Computed values

m-hafnium oxide, C_{O}–H_{i} center, O site surrounded by 3 Hf atoms averaging 2.08 Å away, m_tot(q = +1) = 0 μB, m_tot(q = 0) = 1 μB / DD-r²SCAN (remark: it has rearranged away from the named sites; a lower electronic state was found; one charge is never the lowest (negative U); from an extrapolated curve; such values missed their lab check) / Franck–Condon energy E_FC in final charge state 0, from the ground-state geometry of initial charge state +1: 3.68 eV